DFT results

reaction CCHCHCO* + O* → CCCHCO* + OH* on the W(110) surface by optB88-vdW//rev-vdW-DF2 (remark: not checked against measurements) => reaction energy (each species adsorbed separately) 1.38 eV
reaction Ru(CH3CH)Cp(CO)2* → RuCp(CO)2* + CH3CH* on Ru(10-15) by RPBE//rev-vdW-DF2 (remark: this method puts whole depositions too far uphill) => reaction energy (each species adsorbed separately) -1.82 eV
the reaction MoCp2Cl2* + Si* → MoCp2Cl* + SiCl* on Mo(110) by rev-vdW-DF2 (remark: this method puts whole depositions too far uphill) => reaction energy (each species adsorbed separately) -2.43 eV
cyclo[CH2CHCHCHCHCHCHCH]* → cyclo[CCH2CHCHCHCHCHCH]* + H* on Si-terminated PtSi(011) (b < a < c) by rev-vdW-DF2 (remark: not checked against measurements) => reaction energy (each species adsorbed separately) -0.25 eV
H-covered Ge(111), reaction SiH3(g) + H* → SiH4(g) (abstraction by a radical) at a surface Ge atom, lateral cell area of 1.25 nm² by RPBE//r2SCAN+rVV10 (remark: not checked against measurements) => reaction energy (from the separated reactants to the separated products) -0.93 eV
MoCl5(a) → MoCl4(a) + Cl(a) on the Si-terminated (112) face of the tetragonal polymorph of MoSi2 by rev-vdW-DF2 (remark: this method puts whole depositions too far uphill) => reaction energy (each species adsorbed separately) -0.51 eV
conversion of surface-bound RhCl(PF3)2 and BH2 into surface-bound Rh(PF3)2 and BH2Cl on Rh(111) by r2SCAN+rVV10//rev-vdW-DF2 (remark: this method puts whole depositions too far uphill; the slab's lower magnetic state isn't used) => reaction energy (each species adsorbed separately) 0.46 eV
the reaction CH3C(CH)NCCH2* → CH3CCH* + CH2CN* on Si-terminated CoSi2(111) by RPBE//rev-vdW-DF2 (remark: not checked against measurements) => reaction energy (each species adsorbed separately) 0.09 eV
clean Si0.5Ge0.5(100)-p(2×2) with buckled dimers, reaction SiCl4 → SiCl3* + Cl*, slab cell with a surface area of 1.22 nm² by r2SCAN+rVV10 (remark: not checked against measurements; one random arrangement of the alloy) => reaction energy (from the separated reactants to the adsorbed products) -1.97 eV
the reaction CH2OH* → CH2* + OH* on Si-terminated NbSi2(10-12) by optB88-vdW//rev-vdW-DF2 (remark: not checked against measurements) => reaction energy (each species adsorbed separately) -1.43 eV
GaAs(110), with one OH on each top Ga and one H on each top As, etch step *Ga + *OH + HBr(g) → *Ga-Br + H2O(g) (HBr turning OH into H2O), A = 1.35 nm² per surface cell by HSE06-D3(BJ)//r2SCAN+rVV10 (remark: not checked against measurements; the surface is metastable, as it has a lower form) => reaction energy (from the separated reactants to the separated products) -1.13 eV, reaction energy (from the separated reactants to the adsorbed products, before desorption) -1.63 eV, desorption energy of the gaseous product 0.50 eV
amorphous Si36F8O68 representing fluorosilicate glass (SiOF) with 7 at.% F, reaction Si-O + NH3 → Si-NH2 + H-O of one molecule with one Si-O bond, lowest located in a site search for this bond type by PBE0-D3(BJ) on r2SCAN+rVV10 geometries (remark: the same calculation in r2SCAN+rVV10 missed its lab check on reaction energies; the glass is a bond-switching model) => reaction energy (from the free gas and the empty glass, negative if favourable) -0.05 eV
ZnO(0001) (wurtzite, hydroxylated, bridging OH 5.6/nm²), reaction SiMe3(NMe2) → SiMe3* + NMe2* (SiMe3(NMe2) = (dimethylamino)trimethylsilane), slab cell with a surface area of 1.08 nm² by r2SCAN+rVV10 (remark: not checked against measurements; other bonds change too; the polar slab has an unscreened field) => reaction energy (from the separated reactants to the adsorbed products, with the surface annealed) -1.89 eV
amorphous silicon oxycarbide with 9% C and no H (modelled as Si42C10O64), reaction Si-C + H2 → Si-H + H-C of one molecule with one Si-C bond, at one 1.89 Å bond picked as typical, with the attacked Si bonded to 3 O and 1 C, and the leaving C to 4 Si at angles of 107°, 114° and 117° to the bond by r2SCAN+rVV10 (remark: this method missed its lab check on reaction energies; the glass is a bond-switching model) => reaction energy (from the free gas and the empty glass, negative if favourable) 1.54 eV
N–O bond cleavage in adsorbed NO on Cu(111), leaving N* and O* by r2SCAN+rVV10//rev-vdW-DF2 (remark: not checked against measurements) => reaction energy (each species adsorbed separately) -0.57 eV
Si36N22C28H54 model of a-SiCN:H at 39 at% H, reaction Si-H + HCl → Si-Cl + H2 of one molecule with one Si-H bond, scission of one typical 1.49 Å bond, first shell of attacked Si: 1 H + 2 N + 1 C, of departing H: 1 Si by PBE0-D3(BJ) on r2SCAN+rVV10 geometries (remark: the same calculation in r2SCAN+rVV10 missed its lab check on reaction energies; the glass is a bond-switching model) => reaction energy (from the free gas and the empty glass, with the by-product removed to the gas, negative if favourable) -0.91 eV
dissociation of Al(CH3CH(CH2)CH3)Cl* into Al(CH3CH(CH2)CH3)* and Cl* on Al/Rh-terminated RhAl(110) by RPBE//rev-vdW-DF2 (remark: this method puts whole depositions too far uphill) => reaction energy (each species adsorbed separately) -0.01 eV
the reaction Ru(C6H6)(chd)* → Ru(cyclo[CCHCHCHCHCH])(chd)* + H* on Al-terminated RuAl(100), chd: 1,3-cyclohexadiene by optB88-vdW//rev-vdW-DF2 (remark: this method puts whole depositions too far uphill) => reaction energy (each species adsorbed separately) -2.16 eV
amorphous SiN:H network in which H makes up 20% of the atoms (Si44N62H26 cell), reaction Si-H + H2 → Si-H + H2 of one molecule with one Si-H bond, one representative bond, length 1.48 Å, reacting Si center with 1 H and 3 N neighbors, departing H with 1 Si by r2SCAN+rVV10 (remark: this method missed its lab check on reaction energies; the glass is a bond-switching model; an exchange, so it measures only a rearrangement of the glass) => reaction energy (from the free gas and the empty glass, with the by-product removed to the gas, negative if favourable) 0.00 eV
amorphous Al2O3 with 7.2 OH per nm², reaction [C4H9O3P]H* + HfCl4 → [C4H9O3P]HfCl3* + HCl at a full inhibitor layer of butylphosphonic acid (bound by BuPO3H2 + OH* → PC4H10O3* + H2O; 5.4 per nm²), 1.11 nm² cell by optB88-vdW//r2SCAN+rVV10 (remark: not checked against measurements; a product has no bond to the surface, and might desorb; one patch of a glass that a learned potential made; other bonds change too; the reference layer relaxed to a lower form; the slab has a lower form) => reaction energy (from the separated reactants to the separated products) 0.23 eV
formation of MoOCl* and OH* from MoO(OH)Cl* on the Mo/N-terminated (001) facet of β-phase Mo2N by rev-vdW-DF2 (remark: this method puts whole depositions too far uphill) => reaction energy (each species adsorbed separately) 0.13 eV
the reaction Co(iPr-dad)* → Co(CH3CH(CH3)NCHCNCH(CH3)CH3)* + H* on Co/Si-terminated CoSi(100), iPr-dad: 1,4-diisopropyl-1,4-diazabutadiene by optB88-vdW//rev-vdW-DF2 (remark: this method puts whole depositions too far uphill) => reaction energy (each species adsorbed separately) 0.11 eV
fragmentation of adsorbed CCCCC into CCC and C2 adspecies on Si-terminated TaSi2(10-12) by rev-vdW-DF2 (remark: not checked against measurements; the surface itself rearranges) => reaction energy (each species adsorbed separately) -0.26 eV
native copper oxide modeled as Cu2O(100) with 5.6 bridging OH nm⁻², reaction O-H* + HfCl4 → O-HfCl3* + HCl at a full inhibitor layer of (dimethylamino)trimethylsilane (bound by SiMe3(NMe2) + H* → SiC3H9* + C2H7N; 2.8 per nm²), slab cell with a surface area of 1.43 nm² by rev-vdW-DF2//r2SCAN+rVV10 (remark: not checked against measurements; the separated products may be too high) => reaction energy (from the separated reactants to the separated products) 1.79 eV
cleavage of one Cl atom from adsorbed TiNCl to form TiN* and Cl* on the N/Ti termination of TiN(100) by r2SCAN+rVV10//rev-vdW-DF2 (remark: this method puts whole depositions too far uphill) => reaction energy (each species adsorbed separately) 1.22 eV
Al(CH3)2F_ads → Al(CH3)2_ads + F_ads on aluminum-terminated Al3Ti(110) by optB88-vdW//rev-vdW-DF2 (remark: this method puts whole depositions too far uphill) => reaction energy (each species adsorbed separately) 0.39 eV
bare Co(0001), reaction HfCp(OMe)3 → Hf(C5H5)(OMe)2* + OMe* (HfCp(OMe)3 = (cyclopentadienyl)trimethoxohafnium), 0.84 nm² cell by rev-vdW-DF2//r2SCAN+rVV10 (remark: not checked against measurements) => reaction energy (from the separated reactants to the adsorbed products, with the surface annealed) -1.52 eV
the reaction CH3CH2OH* → CH3CH2O* + H* on Ir(111) by rev-vdW-DF2 (remark: not checked against measurements) => reaction energy (each species adsorbed separately) 0.10 eV
AlHBr(ads) → AlBr(ads) + H(ads) on Al3Sc(111) with mixed Al/Sc termination by r2SCAN+rVV10//rev-vdW-DF2 (remark: this method puts whole depositions too far uphill) => reaction energy (each species adsorbed separately) -0.28 eV
hydrogenated silicon-rich silicon nitride (SRN, a-SiN:H, H atomic fraction 13%) represented by Si52N56H16, reaction Si-Si + HF → Si-F + H-Si of one molecule with one Si-Si bond, representative site, bond length 2.33 Å, first shell of attacked Si: 3 N + 1 Si, first shell of leaving Si: 2 N + 2 Si at 102°, 111°, 134° to the bond by rev-vdW-DF2 on r2SCAN+rVV10 geometries (remark: the same calculation in r2SCAN+rVV10 missed its lab check on reaction energies; the glass is a bond-switching model) => reaction energy (from the free gas and the empty glass, negative if favourable) -0.97 eV
the reaction SiHBr3* → SiBr3* + H* on Si-terminated C49-TiSi2(021) (axes a < c < b) by rev-vdW-DF2 (remark: not checked against measurements) => reaction energy (each species adsorbed separately) -0.93 eV
surface reaction Ni(CH2CHCH2)2_ads + H_ads → Ni(CH2CHCH2)_ads + CH3CHCH2_ads on Si-terminated NiSi2(111) by rev-vdW-DF2 (remark: this method puts whole depositions too far uphill) => reaction energy (each species adsorbed separately) -0.73 eV